DFT results

| Formula | Symmetry | Case | Method | Remark | Result |
|---|---|---|---|---|---|
| gas-phase dissociative electron attachment e⁻ + Si(NMe2)(OEt) → Si(OEt)⁻ + NMe2 | - | - | ωB97M-V//ωB97X-D3(BJ) | not checked against measurements | 0 K thermochemical threshold energy 3.65 eV |
| reaction Rh(C2H4)2(Cp)* + H* → Rh(C2H4)2* + CpH* on Rh(111) precovered with 5.1 H per nm² | - | cell cross-section 1.57 nm^2 | rev-vdW-DF2 | this method missed its lab check on clean surfaces' barriers; the barrier may be too low, as DFT didn't follow the whole path; DFT didn't follow the whole path | activation energy relative to the separately adsorbed reactants 1.04 eV |
| W(110) (clean surface) | - | F atom (in F5W; bonded to W) of the adsorbed product of the step WF6 → WF5* + F*, at a coverage of 0.88/nm² | r2SCAN ΔSCF on r2SCAN+rVV10 geometries | its lab check passed, but had no case like this; the product may have lower forms | Fermi-referenced F 1s XPS binding energy calibrated to a single measured peak 683.03 eV |
| Al3Ti | I4/mmm | (001) surface, outer planes as cut: AlTi/Al2/AlTi/Al2 at depths of 0.0/2.2/4.3/6.5 Å, axes: 3.8 × 3.8 × 8.6 Å | optB88-vdW//rev-vdW-DF2 | not checked against measurements | surface energy (at mid-range chemical potentials) 2.30 J/m² |
| rutile TiO2 with 2 Y for Ti and 1 O vacancy in 24 formula units | - | lowest arrangement found, stress-free, space group P1, the ideal rutile cell's axes a ≤ b | LDA | the same calculation in r2SCAN+rVV10 missed its lab check; the rutile cell can't hold a distortion that may lower it; the cell is polar, so this may be a frozen ferroelectric's response; undoped rutile TiO2 comes out much too soft | soft phonon frequency for polarization along a 40 1/cm; soft phonon frequency for polarization along b 26 1/cm; ω_soft (E ∥ c) 40 1/cm; soft-mode fraction of the ionic dielectric constant along a 0.16; b-axis soft-mode contribution normalized to the b-axis ionic dielectric constant 0.12; fractional soft-mode contribution to ε_ion along c 0.32 |
| Pd | No. 225 | S_i, p(S2) = 1 bar, compound formation neglected | PBEsol on rescaled r2SCAN geometries | not checked against measurements; run without spin, though r2SCAN would give the crystal moments | log₁₀ ceq (dissolved S atoms per host atom, T = 800 °C) -2.7 |
| gas-phase reaction CH3CH2CH2CH3 → CH3CH2CH2 + CH3 | - | - | a collision-limit estimate on PBE0-D3(BJ) with Lindemann falloff | not checked against measurements | log10 of an upper bound on the rate constant in s⁻¹ at 300 °C, in 100 Pa of N2 -13.5 |
| AlHBr adsorbed on Mo(110) | - | - | optB88-vdW//rev-vdW-DF2 | the same calculation in rev-vdW-DF2 missed its lab check; a bond is so stretched that an adsorbate may be little more than its pieces; some starts fell apart, so it may be short-lived | formation energy with respect to solid Al and gas-phase HBr -2.94 eV |
| gas-phase dissociation Ga(CH2tBu)Cl2 → Ga(CH2tBu)Cl + Cl | - | - | r2SCAN-D4//ωB97X-D3(BJ) | not checked against measurements | energy required to break the bond at T = 0 K 4.31 eV |
| Ge-H oxidation step for SiGe in aqueous PAA (peracetic acid) modeled with the GeH2(SiH3)-H cluster | - | microsolvated by 3 additional waters, 1 mol/L etchant, concerted oxidation | LC-ωPBE-D3(BJ)/SMD//B3LYP-D4 | this method missed its lab check; B3LYP-D4 and ωB97M-V disagree, so the saddle may be misplaced; ωB97M-V's barriers for Ge and SiGe are far above those from measured etch rates | Gibbs energy of activation at 25 °C taken as the largest increase from the reactants or any preceding minimum 154.2 kJ/mol; base-10 logarithm of the per-bond Eyring rate in s⁻¹ at 25 °C and an etchant concentration of 1 mol L⁻¹ -14.2 |
| aqueous reaction with reactants CH3C(O)OOH and SiH2(GeH3)2 and products CH3COOH and SiH(OH)(GeH3)2 | - | 1 M undissociated species in pure water, implicit solvent only | LC-ωPBE-D3(BJ)/SMD//B3LYP-D4 | checked against only a few measurements | Gibbs free energy of reaction at 25 °C -406.4 kJ/mol |
| a-In–Ga–Zn–O with cation ratio In:Ga:Zn = 1:3:6 | - | Ga atom (neighbours O at 1.90, 1.93, 1.97, 2.00 and 2.13 Å; H at 1.78 Å; nearest metal Ga at 2.75 Å; 1.78 Å from the defect) at interstitial H (charge 0; as H on metal; nearest metals Ga at 1.8 Å, Ga at 2.5 Å, Zn at 2.7 Å, Zn at 3.1 Å and Zn at 3.3 Å) | r2SCAN | a learned potential made the glass; this method's Ga and In couplings were 30 to 70% too small in two measured radicals; the isotropic part lacks core polarization; this form is never the stable one in HSE06 | isotropic ⁶⁹Ga hyperfine interaction A_iso -299 MHz; smallest-magnitude principal value of the ⁶⁹Ga hyperfine tensor -268 MHz; principal value of A(⁶⁹Ga) with the second-largest magnitude -313 MHz; ⁶⁹Ga HFC tensor principal value of greatest magnitude -318 MHz |